Calculated properties

La on Zr's site next to interstitial H in HfZrO4 in Pc (polar orthorhombic phase, Hf and Zr in alternate (001) planes, charge +1, spin 1/2, about C1 symmetry, nucleus: Zr with 7 O at 2.02 to 2.27 Å, 2.12 Å from the atom with the most spin) was studied in PBEsol on HSE06 geometries (remark: a lower, rearranged state exists; the isotropic part is numerically unsure by about 3 MHz; the isotropic part lacks core polarization), where its ⁹¹Zr Fermi contact term A_iso equals 11.2 MHz.